According to NEVPT2, Rb3Sc2AlF12 (P-1, no. 2) has an energy of the ⁴T2 crystal-field band of trivalent chromium of 1.74 eV and a Cr³⁺ ⁴T1(F) band energy of 2.91 eV.
At the NEVPT2 level, Ba8Ga4HfTiTe2O24 (C2/m, no. 12) shows an energy of the ⁴T2 crystal-field band of trivalent chromium of 1.49 eV and a Cr³⁺ ⁴T1(F) band energy of 2.37 eV.
At the NEVPT2 level, gallium molybdate (Ga2Mo3O12) (Pbcn, no. 60) shows an energy of the ⁴T2 crystal-field band of trivalent chromium of 2.00 eV and a Cr³⁺ ⁴T1(F) band energy of 3.02 eV.
According to NEVPT2, ScAlF6 (Fm-3m, no. 225) (ion: Cr3+, site: Sc) has an energy of the ⁴T2 crystal-field band of trivalent chromium of 1.72 eV and a Cr³⁺ ⁴T1(F) band energy of 2.68 eV.
At the NEVPT2 level, RbScF4 (Cmcm, no. 63) shows an energy of the ⁴T2 crystal-field band of trivalent chromium of 1.75 eV and a Cr³⁺ ⁴T1(F) band energy of 2.87 eV.